Computed values

formula & space group & method & lowest ω$_{opt}$(Γ) (< 0 if imaginary) [cm-1] \\
\hline
vanadium silicide VSi$_4$ & Im$\bar{3}$m & DFT-PBEsol & 126.1 \\
intermetallic CoPt$_7$ & I4/mmm & EAM (force field) & 76.53 \\